First-principles data

As2La4SbTe (P2/m)
functional: HSE06
ΔE_f: -1.79 eV/atom

ordered Ge0.25Sn0.75 (Pmmn)
functional: GFN1-xTB (tight binding)
cell volume per atom: 31.1 Å³ per atom

Ge4TaZr5 (P4/m), +2% biaxial strain in the (001) plane, other dimensions held
functional: GAM
remark: doubtful: the k-mesh, or the interpolation on it, may be too coarse
DOS within ~0.2 eV of E_F: 0.597 states/eV per atom

VReFe4 (F-43m), -2% biaxial strain in the (001) plane
functional: MACE-MPA-0 (machine-learned potential)
strain energy E_s: 12.00 meV per atom
avg. in-plane stress (+ = tension): -8.345 GPa

AgIn2NaS4 (I-42m)
functional: SCAN
remark: doubtful: it includes the strain energy of another functional's geometry
ΔE_f: -0.81 eV/atom

InLaO6Pt (P312)
functional: MS2
DOS within ~0.2 eV of E_F: 0.807 states/eV per atom

Mg3N3Nb (Cmcm)
functional: PET-OMat-S (machine-learned potential)
ΔE_f: -0.75 eV/atom

Li4CdN2 (C2/m), -2.4% biaxial strain in the (0001) plane
functional: r2SCAN
cell volume per atom: 10.5 Å³ per atom